DFT results

tetragonal Zr3Ti2Ag (#123)
functional: EAM (force field)
bulk modulus: 106 GPa

cubic Zr6GaBi (#200)
functional: PBEsol
density of states within about 0.4 eV of the Fermi level: 1.213 states/eV per atom

hexagonal LaYO3 (lanthanum yttrium oxide) (#191), (10-11) facet, 4.0 Å film
functional: HSE06
calculated band gap: 3.75 eV

trigonal LiLuSTe (#156), (11-20) facet, 10.2 Å film
functional: PET-OMAD-S+D3(BJ) (machine-learned potential)
surface energy: 0.81 J/m2